Relaxed structures from a DFT study of gaseous SnF(hmds); name: (bis(trimethylsilyl)amido)fluorotin

They can include metastable forms and fragments. An ion may have rearranged or come apart. Learned potentials proposed many of the starting structures.

The neutral form of SnF(hmds) (6 C, 1 F, 18 H, 1 N, 2 Si and 1 Sn atoms, singlet), relaxed in ωB97X-D3(BJ):
29
pbc="F F F"
Sn -2.628 -0.336 1.188
F -2.375 -2.247 1.57
C 0.432 -2.685 -0.162
Si 0.536 -1.119 0.849
C 2.201 -0.31 0.536
C 0.477 -1.504 2.68
N -0.774 -0.036 0.431
Si -0.633 1.209 -0.769
C 0.468 2.625 -0.234
C -2.336 1.945 -1.09
C -0.024 0.502 -2.392
H 0.487 -2.462 -1.24
H 1.258 -3.372 0.085
H -0.519 -3.201 0.039
H 2.351 0.569 1.182
H 2.989 -1.041 0.782
H 2.355 -0.001 -0.508
H 0.517 -0.577 3.275
H 1.35 -2.116 2.962
H -0.428 -2.066 2.952
H 1.523 2.331 -0.151
H 0.405 3.447 -0.967
H 0.147 3.021 0.743
H -2.766 2.443 -0.206
H -2.24 2.712 -1.877
H -3.067 1.204 -1.456
H 0.974 0.048 -2.303
H -0.714 -0.276 -2.756
H 0.034 1.291 -3.16

The cation of SnF(hmds) (6 C, 1 F, 18 H, 1 N, 2 Si and 1 Sn atoms, charge +1, doublet), relaxed in ωB97X-D3(BJ):
29
pbc="F F F"
Sn -2.2 0.121 1.872
F -2.768 -1.413 0.847
C 0.428 -2.518 -0.284
Si 0.763 -1.123 0.892
C 2.435 -0.339 0.72
C 0.376 -1.605 2.656
N -0.475 0.127 0.511
Si -0.614 1.238 -0.894
C 0.408 2.709 -0.389
C -2.437 1.635 -0.957
C -0.016 0.398 -2.431
H 0.702 -2.264 -1.317
H 1.034 -3.385 0.026
H -0.632 -2.812 -0.255
H 2.555 0.526 1.389
H 3.208 -1.078 0.987
H 2.629 -0.015 -0.314
H 0.418 -0.751 3.354
H 1.116 -2.337 3.02
H -0.603 -2.112 2.745
H 1.475 2.454 -0.306
H 0.304 3.485 -1.165
H 0.075 3.144 0.565
H -2.784 2.194 -0.068
H -2.656 2.289 -1.817
H -3.051 0.728 -1.082
H 1.045 0.114 -2.364
H -0.61 -0.501 -2.658
H -0.122 1.092 -3.281

The anion of SnF(hmds) (6 C, 1 F, 18 H, 1 N, 2 Si and 1 Sn atoms, charge -1, doublet), relaxed in ωB97X-D3(BJ):
29
pbc="F F F"
Sn 0.705 2.312 -1.783
F -0.865 1.645 -2.901
C 1.434 -1.485 -1.772
Si 1.469 -0.428 -0.211
C 3.22 0.243 -0.017
C 1.242 -1.636 1.229
N 0.324 0.829 -0.236
Si -1.285 0.681 0.308
C -2.309 2.22 -0.029
C -1.399 0.422 2.182
C -2.187 -0.762 -0.505
H 1.585 -0.851 -2.66
H 2.216 -2.264 -1.756
H 0.453 -1.976 -1.879
H 3.476 0.914 -0.853
H 3.31 0.817 0.921
H 3.958 -0.578 0.007
H 2.027 -2.41 1.18
H 1.328 -1.126 2.202
H 0.266 -2.146 1.196
H -3.322 2.084 0.39
H -2.393 2.402 -1.111
H -1.859 3.113 0.435
H -0.849 1.22 2.709
H -0.986 -0.544 2.505
H -2.454 0.466 2.505
H -3.234 -0.835 -0.164
H -2.18 -0.602 -1.596
H -1.692 -1.725 -0.295
